Task: estimate the DFT (PBEsol) result for Zn4InGaO7 in P63/mmc (+2% strain applied along the [1-100] axis).
Answer: energy relative to the unstrained cell 2.066 meV/atom and uniaxial stress, positive in tension 2.858 GPa

Q: What does DFT (r2SCAN) give for ScAlF6 in Fm-3m (remark: without LO-TO splitting)?
A: The top optical phonon is 686 cm-1.

Task: estimate the HISS result for PbSiCSn in P3m1.
Answer: volume 22.3 Å³/atom

Task: estimate the HSE12s result for NaLaTi2O6 in R3 (remark: doubtful).
Answer: mean electron mass 0.67 m_e

Task: estimate the r2SCAN+rVV10+SOC result for CuHg2GaSe4 in I-4.
Answer: energy of formation -0.41 eV/atom

Task: estimate the DFT (PBEsol) result for Mn2SnSe4 in P2/m (remark: doubtful: it relaxed to a cell whose proportions differ from the given one's by over 8%).
Answer: volume 21.4 Å³/atom

Q: What does DFT (PBEsol) give for RbCsAuBi in Ama2 (remark: doubtful)?
A: The static permittivity is 14.0.

Q: What does hybrid DFT (HSE06) give for Ba2Pt2RhAuB4 in C222?
A: The density of states within about 0.2 eV of the Fermi level is 0.245 states/eV per atom, the shear modulus (Hill average) is 47.97 GPa, the Young's modulus (Hill average) is 121.6 GPa, the Poisson's ratio (Hill average) is 0.268, the longitudinal speed of sound in a polycrystal is 4.014 km/s and the transverse speed of sound in a polycrystal is 2.261 km/s.